r2SCAN+U run on monoclinic BaMn2O4 (barium manganese oxide) in P2_1/m, temperature: 600 K finished: median speed of heat-carrying phonons along the lowest-κ direction = 2.3 km s⁻¹, median phonon lifetime (heat-carrying modes, minimum-κ direction) = 5.5 ps
DFT-r2SCAN run on MoO3 in Pna21, at 600 K finished: median speed of heat-carrying phonons along the lowest-κ direction = 1.9 km s⁻¹, median phonon lifetime (heat-carrying modes, minimum-κ direction) = 1.0 ps
r2SCAN+rVV10 run on rhombohedral MgGa2Te4 (magnesium gallium telluride) in R-3m, temperature: 600 K finished: median speed of heat-carrying phonons along the lowest-κ direction = 1.5 km s⁻¹, median phonon lifetime (heat-carrying modes, minimum-κ direction) = 59 ps
r2SCAN+rVV10 run on orthorhombic silicon diselenide in Ibam, temperature: 300 K finished: median speed of heat-carrying phonons along the lowest-κ direction = 1.1 km s⁻¹, median phonon lifetime (heat-carrying modes, minimum-κ direction) = 7.9 ps
DFT-r2SCAN run on TmCuB5O10 in Ibam, at 600 K finished: median speed of heat-carrying phonons along the lowest-κ direction = 2.3 km s⁻¹, median phonon lifetime (heat-carrying modes, minimum-κ direction) = 2.8 ps
r2SCAN+rVV10 run on NiPtS4 in P2/m, at 600 K finished: median speed of heat-carrying phonons along the lowest-κ direction = 1.1 km s⁻¹, median phonon lifetime (heat-carrying modes, minimum-κ direction) = 32 ps
r2SCAN+rVV10 run on stibioclaudetite (SbAsO3) in P21/c, at 300 K finished: median speed of heat-carrying phonons along the lowest-κ direction = 1.1 km s⁻¹, median phonon lifetime (heat-carrying modes, minimum-κ direction) = 8.6 ps
DFT-r2SCAN run on monoclinic AuO (gold oxide) in C2/c, temperature: 300 K finished: κ-weighted median phonon group velocity for transport along the most conductive direction = 1.5 km s⁻¹, median τph (heat carriers, highest-κ direction) = 25 ps